DFT results

r2SCAN+SOC run on Li₂CuAs [P-3m1], substitutional zinc impurity at the lithium site, substitution level 1/36 finished: DOS within ~0.4 eV of E_F = 0.071 states/eV per atom
rVV10 run on ordered Zr₀.₅Ti₀.₅Se₂ [P2/m], substitutional antimony impurity at the titanium site, substitution level 1/4 finished: DOS within ~0.4 eV of E_F = 0.305 states/eV per atom
HISS run on GaAl₂C [P6₃/mmc], substitutional tin impurity at the aluminum site, substitution level 1/36 finished: DOS within ~0.4 eV of E_F = 0.124 states/eV per atom
r2SCAN run on Ca₂MoAgO₆ [C2/m] finished: DOS within ~0.4 eV of E_F = 0.235 states/eV per atom
TASK run on SrRhSn [P4/nmm] finished: DOS within ~0.4 eV of E_F = 0.679 states/eV per atom
r2SCAN run on delta-Pd2Al3 [P-3m1], Co substituting for Pd, 1 in 18 (remark: doubtful: the average over energy may be far from the value at the Fermi level itself, and can even change the other way) finished: DOS within ~0.4 eV of E_F = 0.232 states/eV per atom
r2SCAN run on MnFe₅Ge₃ [P-31m], substitutional titanium impurity at the manganese site (8-fold site), substitution level 1/4 finished: DOS within ~0.4 eV of E_F = 0.668 states/eV per atom, spin polarization near E_F = -45.76 %, net spin magnetic moment per cell = 56.25 μB, highest spin magnetic moment among all atomic sites = 3.320 μB
vdW-DF3-opt2 run on Mg₂Y₃Ag [P4/mmm] finished: DOS within ~0.4 eV of E_F = 1.019 states/eV per atom
r2SCAN run on MgY₂Ni [P4/mmm], substitutional aluminum impurity at the nickel site, dopant: Al, 12.5% finished: DOS within ~0.4 eV of E_F = 0.691 states/eV per atom
AM05 run on Mg2Fe3P [R-3m] (remark: not the ground state) finished: DOS within ~0.4 eV of E_F = 0.833 states/eV per atom, spin polarization near E_F = -42.62 %, highest spin magnetic moment among all atomic sites = 1.752 μB
HSE06 run on SnGe₈C [Cm], neutral germanium self-interstitial, supercell of 30 atoms finished: DOS within ~0.4 eV of E_F = 0.152 states/eV per atom
r2SCAN+SOC run on LaNiSb [P63/mmc], Si substituting for Sb, 1 in 8 finished: DOS within ~0.4 eV of E_F = 0.552 states/eV per atom
PBEsol run on Ta₂WCN₂ [P1], substitutional oxygen impurity at the nitrogen site (site 2 of 2), substitution level 1/12 (remark: doubtful: it relaxed to a cell whose proportions differ from the given one's by over 8%) finished: DOS within ~0.4 eV of E_F = 0.203 states/eV per atom
PBEsol run on Ni₂Au₂In [C2/c], substitutional tin impurity at the indium site, substitution level 1/6 finished: DOS within ~0.4 eV of E_F = 0.668 states/eV per atom
HSEsol run on LaZrTe3 [C2/m], neutral Te vacancy (3-fold site), 30-atom cell finished: DOS within ~0.4 eV of E_F = 0.462 states/eV per atom
LDA run on ScGeO [P4/nmm], substitutional selenium impurity at the oxygen site, substitution level 1/8 finished: DOS within ~0.4 eV of E_F = 0.233 states/eV per atom